Calculated properties

r2SCAN+D3(BJ) predicts that LaLuO3 [R-3] has a calculated E_g (direct) of 4.769 eV. Experiment gives LaLuO3 (perovskite, Pnma) an optical gap of 5.6 eV. evGW0@PBEsol gives a (101) slab of tetragonal NaAlH4 (slab thickness = 4.5 Å) (remark: doubtful) a calculated E_g (direct) of 9.089 eV. HSE gives the (11-20) surface of InAlSe2 [R3m] (7.4 Å film) a calculated E_g (direct) of 1.339 eV. HISS+SOC gives a (100) slab of orthorhombic ordered InAs0.8Sb0.2 [Imm2, No. 44] (slab thickness = 4.4 Å) a calculated E_g (direct) of 2.208 eV. r2SCAN+SOC gives orthorhombic barium lead fluoride Ba2PbF6 [Immm, No. 71] a calculated E_g (direct) of 5.284 eV. vdW-DF-C09 predicts that a (010) slab of monoclinic lithium cadmium indium selenide LiCdInSe3 [Cm, No. 8] (slab thickness = 4.2 Å) has a calculated E_g (direct) of 2.385 eV. HSE12s+SOC gives monoclinic indium gallium aluminum oxide InGaAl2O6 [C2/c, No. 15] a calculated E_g (direct) of 3.890 eV. HSE predicts that a (010) slab of monoclinic lead cadmium selenide Pb5CdSe6 [C2/m, No. 12] (slab thickness = 19.1 Å) has a calculated E_g (direct) of 1.153 eV. HSE predicts that orthorhombic AgIn2SbTe2 [Cmc21, No. 36] has a calculated E_g (direct) of 0.525 eV and a hole effective mass (harmonic mean over directions) of 0.757 m₀. HSE predicts that CuGeNO [Pmc21] has a calculated E_g (direct) of 2.925 eV. HSE06+D3 gives an atomically thin sheet of monoclinic HfPtS3Se [Pm, No. 6] (thickness of 2 layers) a calculated E_g (direct) of 1.818 eV and a hole effective mass (harmonic mean over directions) of 0.583 m₀. HSE predicts that the (11-20) surface of InAl3N4 [R3m] (4.8 Å film) has a calculated E_g (direct) of 2.043 eV. HSE predicts that tetragonal rubidium calcium chloride RbCaCl3 [I4/mcm, No. 140] has a calculated E_g (direct) of 6.639 eV. HSE predicts that a (101) slab of tetragonal MgIn2Po4 [I-42m, No. 121] (slab thickness = 5.7 Å) has a calculated E_g (direct) of 1.942 eV. GGA-PBEsol predicts that the (010) surface of Ca2ScSbO6 [P21/c] (11.3 Å film) has a calculated E_g (direct) of 2.420 eV. HISS+SOC gives an atomically thin sheet of orthorhombic ZrGeSeTe3 [Cmc21, No. 36] (thickness of 2 layers) a calculated E_g (direct) of 1.476 eV. HISS predicts that a (001) slab of monoclinic indium gallium aluminum selenide In2GaAlSe6 [C2/c, No. 15] (slab thickness = 5.3 Å) has a calculated E_g (direct) of 2.826 eV. sX-LDA predicts that orthorhombic strontium oxide SrO3 [Aea2, No. 41] has a calculated E_g (direct) of 4.546 eV. HSE predicts that orthorhombic lead cadmium sulfide Pb2CdS3 [Immm, No. 71] has a calculated E_g (direct) of 1.798 eV and a hole effective mass (harmonic mean over directions) of 0.295 m₀. HSE gives the (010) surface of MgCdSeTe [Cc] (8.8 Å film) a calculated E_g (direct) of 2.836 eV. GGA-PBEsol gives monoclinic barium gallium tantalum oxide BaGaTaO5 [C2/c, No. 15] a calculated E_g (direct) of 3.502 eV. SCAN+rVV10 predicts that a (11-20) slab of rhombohedral Ga3Al2P4Sb [R3m, No. 160] (slab thickness = 3.9 Å) has a calculated E_g (direct) of 2.179 eV. HSEsol gives a (010) slab of monoclinic Hg3S2Te [Cc, No. 9] (slab thickness = 6.5 Å) a calculated E_g (direct) of 1.624 eV. HISS+SOC predicts that the (110) surface of Fr2ScAgCl6 [Fm-3m] (14.7 Å film) has a calculated E_g (direct) of 5.474 eV. HSE predicts that orthorhombic yttrium aluminum oxide YAlO3 [Pmc21, No. 26] has a calculated E_g (direct) of 6.108 eV. HSE12s predicts that orthorhombic InAl4As3Sb2 [Imm2, No. 44] has a calculated E_g (direct) of 1.567 eV. vdW-DF-cx predicts that an atomically thin sheet of orthorhombic titanium sulfide TiS3 [Cmcm, No. 63] (thickness of 3 layers) has a calculated E_g (direct) of 0.155 eV. In the lab, bulk TiS3 (P21/m) shows a band gap of 1.3 eV. HSE gives an atomically thin sheet of rhombohedral platinum nickel oxide Pt3NiO8 [R-3m, No. 166] (1L nanosheet) a calculated E_g (direct) of 2.298 eV. WC gives trigonal magnesium mercury beryllium sulfide MgHgBeS3 [P3m1, No. 156] a calculated E_g (direct) of 1.152 eV. HSE12 predicts that monoclinic Hg2Zn2STe3 [Cm, No. 8] has a calculated E_g (direct) of 0.908 eV and a hole effective mass (harmonic mean over directions) of 0.219 m₀. r²SCAN gives a (110) slab of monoclinic bismuth gallium selenide BiGaSe3 [P21/m, No. 11] (slab thickness = 13.9 Å) a calculated E_g (direct) of 1.450 eV. r2SCAN+rVV10+SOC gives WSTe [R3m] a calculated E_g (direct) of 1.394 eV.